DFT results

With r2SCAN+rVV10, we obtain for Sb substituting for Al in trigonal Co2AlSi2 (No. 164) (1 in every 6 substituted) a mean density of states in a window of roughly ±0.4 eV centred on EF of 0.258 states/eV per atom.

Calculations on In substituting for Zn (next to 6 Cu, 2 Pd and 4 Zn) in monoclinic PdCu5Zn6 (No. 12) (1 in every 18 substituted) with PBEsol yield a mean density of states in a window of roughly ±0.4 eV centred on EF of 0.257 states/eV per atom.

Calculations on Ag substituting for Au in orthorhombic V5Au (No. 65) (1 in every 4 substituted) with HISS yield a mean density of states in a window of roughly ±0.4 eV centred on EF of 0.561 states/eV per atom.

Calculations on W substituting for Nb in tetragonal Nb2Pd9Bi (No. 123) (1 in every 4 substituted) with HSE06 yield a mean density of states in a window of roughly ±0.4 eV centred on EF of 0.509 states/eV per atom.

With LDA (VWN), we obtain for Bi substituting for Sb in NbSiSb (P4/nmm) (1 in 8) a mean density of states in a window of roughly ±0.4 eV centred on EF of 0.251 states/eV per atom.

Calculations on a neutral missing Cu atom (next to 8 Pd) in orthorhombic Pd6Cu5Ge (No. 71) (periodic cell with 24 atoms) with LDA yield a mean density of states in a window of roughly ±0.4 eV centred on EF of 0.304 states/eV per atom.

Calculations on orthorhombic Ti2NbRuAl4 (No. 47) with PBEsol yield a mean density of states in a window of roughly ±0.4 eV centred on EF of 0.642 states/eV per atom.

Calculations on Y8Ge5S (I-4) with HSE06 yield a mean density of states in a window of roughly ±0.4 eV centred on EF of 0.613 states/eV per atom.

With r2SCAN, we obtain for Li substituting for Pb in orthorhombic PbO2 (lead dioxide) (No. 62) (1 in every 8 substituted) a mean density of states in a window of roughly ±0.4 eV centred on EF of 0.863 states/eV per atom.

Calculations on tetragonal Ni2CuSn (No. 123) with PBEsol yield a mean density of states in a window of roughly ±0.4 eV centred on EF of 0.516 states/eV per atom.

With r2SCAN+SOC, we obtain for As substituting for Si (site 2 of 2) in triclinic Pt10GeSi4 (No. 2) (1 in every 8 substituted) a mean density of states in a window of roughly ±0.4 eV centred on EF of 0.248 states/eV per atom.

With PBEsol, we obtain for Mn substituting for vanadium (next to 3 C and 3 N) in trigonal Zr4V2C3N3 (No. 156) (1 in every 6 substituted) a mean density of states in a window of roughly ±0.4 eV centred on EF of 0.390 states/eV per atom, an electron spin polarization in an energy window around EF of 8.52 %, a M_tot per cell of 1.88 μ_B and a maximum local spin moment of 1.501 μ_B.

Calculations on Hf2Si (I4/mcm) with r2SCAN yield a mean density of states in a window of roughly ±0.4 eV centred on EF of 0.394 states/eV per atom.

With r2SCAN, we obtain for Pd substituting for Ni in tetragonal Fe5Pt3Ni2 (No. 123) (with 12.5% palladium) a mean density of states in a window of roughly ±0.4 eV centred on EF of 0.666 states/eV per atom, an electron spin polarization in an energy window around EF of -55.87 %, a M_tot per cell of 71.57 μ_B and a maximum local spin moment of 3.247 μ_B.

With PBEsol, we obtain for hexagonal Yb5Si3 (No. 193) a mean density of states in a window of roughly ±0.4 eV centred on EF of 7.150 states/eV per atom, a G_Hill of 30.99 GPa, a VRH-averaged elastic modulus E of 77.49 GPa, a stiffness matrix element C11 of 112.1 GPa, a stiffness matrix element C12 of 36.63 GPa and a stiffness matrix element C13 of 23.58 GPa.

With r2SCAN+SOC, we obtain for Pb substituting for Ga in rhombohedral HfZn3Ga3 (No. 166) (1 in every 12 substituted) a mean density of states in a window of roughly ±0.4 eV centred on EF of 0.241 states/eV per atom.